{"formula": "(101)-oriented α-cristobalite SiO2 capped with 4.9 Cl atoms per nm² of surface", "case": "reaction RuCp2 → Ru(C5H5)* + C5H5* (opening one of the surface's Si-O bonds; RuCp2 = bis(cyclopentadienyl)ruthenium), 1.63 nm² surface unit cell", "xc": "ωB97M-V//r2SCAN+rVV10", "remark": "r2SCAN+rVV10 missed its lab check on barriers; other bonds change too", "E_TS − E_IS, with the adsorbed state as initial state (IS) [eV]": 5.83, "E_TS − E(separated reactants) [eV]": 5.25}
{"formula": "pristine (100) surface of TiN", "case": "reaction [C5H8N]* + Ru(tmm)(CO)3 → [C5H8N]Ru(tmm)(CO)2* + CO (Ru(tmm)(CO)3 = tricarbonyl(trimethylenemethane)ruthenium) at a full inhibitor layer of pentanenitrile (bound by BuCN → C5H8N* + ½ H2; 2.8 per nm²), 1.78 nm² surface unit cell", "xc": "r2SCAN+rVV10", "remark": "not checked against measurements; its electronic state is in doubt", "E_TS − E_IS, with the adsorbed state as initial state (IS) [eV]": 1.89}
{"formula": "amorphous HfO2 with 6.7 OH/nm²", "case": "reaction O-H* + Si2H6 → O-SiH2(SiH3)* + H2, 1.19 nm² surface unit cell", "xc": "rev-vdW-DF2//r2SCAN+rVV10", "remark": "r2SCAN+rVV10 missed its lab check on barriers; one patch of a glass that a learned potential made", "E_TS − E_IS, with the adsorbed state as initial state (IS) [eV]": 0.79, "E_TS − E(separated reactants) [eV]": 0.28}
{"formula": "amorphous Si3N4 with surface densities of 4.3 NH2 and 4.3 NH per nm²", "case": "reaction CCTBA → Co2(CO)5(C6H10)* + CO (CCTBA = dicobalt hexacarbonyl tert-butylacetylene), 1.16 nm² surface unit cell", "xc": "optB88-vdW//r2SCAN+rVV10", "remark": "r2SCAN+rVV10 missed its lab check on barriers; a lower, reacted state exists; its edge-sharing tetrahedra may be unusually reactive; one patch of a glass that a learned potential made; the adsorbed and transition states count from slightly different forms of the surface; the reference surface relaxed to a lower form; the slab has a lower form", "E_TS − E_IS, with the adsorbed state as initial state (IS) [eV]": 1.27}